At the DFT-LDA level, a (110)-oriented surface of β-silicon carbide (hydrogen-terminated film, 4.7 Å thick) shows an electron affinity of 2.81 eV. According to DFT (PBE), a (110)-oriented surface of LiPS3 [No. 12] (thickness t = 16.9 Å) has an electron affinity of 4.46 eV. At the DFT (PBE) level, the (10-10) surface of CuH [P63mc] (7.3 Å film) shows an electron affinity of 4.00 eV. According to DFT-LDA, a (010)-oriented surface of lanthanum yttrium oxide [No. 11] (thickness t = 5.6 Å) has an electron affinity of 1.61 eV.